Simulation summary

formula, symmetry, case, method, "F vibrational energy ħω (lowest of three modes, frozen host lattice) [meV]", energy quantum of the second-highest of the three localised fluorine vibrations with the host held fixed [meV], highest F vibrational frequency ħω in the rigid-lattice approximation [meV]
NbN (niobium nitride), #187, "F_i center, energetically preferred site, F with 3 Nb and 6 N neighbors", r²SCAN, 37, 93, 93